DFT results

Compound	Space group	System	Theory	Remark	Result
Cs2GeF2Cl4	I4/mmm	-	r2SCAN meta-GGA	-	volume 28 Å³ per atom
GaBNP	-	Zn-on-Ga substitution in a sheet, 1 of 8 replaced	DFT (PBEsol)	doubtful: the moment doesn't fit the electron count, so bands are partly filled on this k-mesh	net spin moment of the cell 0.759 μB; largest spin moment on one atom 0.108 μB
Zr₂NiZn₃	-	(101̄0)-oriented slab, slab thickness of about 9 Å, indexed in the ordered cell, Zn atoms nearest the surface replaced with Hg	HSE12	-	density of states within about 0.2 eV of the Fermi level 0.428 states/eV per atom; spin polarisation near the Fermi level 4.40 %; largest spin moment on one atom 0.849 μB
FeNbGe₂(100) slab	P4/nmm	t_film = 7.2 Å	DFT (PBEsol)	-	magnetic moment 0.4 μB per atom
Zn2SiGeP3Sb	P1	-	DFT-LDA	-	volume 21 Å³ per atom
In₅Al₂N₃As₄	R3m	-	r2SCAN meta-GGA	-	lattice constant a 3.878 Å; lattice constant c 67.45 Å
MgPb₂S₂Se	I4/mmm	P-on-Se substitution, 1 of 5 replaced	HSE06 hybrid DFT	doubtful: the cells may be in different spin or electronic states, so their differences needn't come from the stated change	theoretical widest gap near the Fermi level 1.460 eV
CrRh₈	I4/mmm	-	DFT (PBEsol)	-	theoretical band gap 0.0 eV
Rb₆Tl₃As₂P	C2	-	r2SCAN meta-GGA	-	volume 39 Å³ per atom
Li4S3OH4	Pm	-	AM05	-	hole mass (harmonic mean over directions) 0.942 m_e
YGa₂AlN₄	Pmm2	-	AM05	doubtful: it includes the strain energy of another functional's geometry	formation energy -0.8 eV per atom
W₂Pt₄Ni₃	C2/m	-	r2SCAN meta-GGA	-	theoretical band gap 0.0 eV